First-principles data

monoclinic SSeSnSr (Cm, #8)
functional: r²SCAN
remark: doubtful: the cell and its end members may not have kept one structure
energy relative to the composition-weighted average of SrSnS$_2$ and SrSnSe$_2$ in their Cm forms: 7.567 meV per atom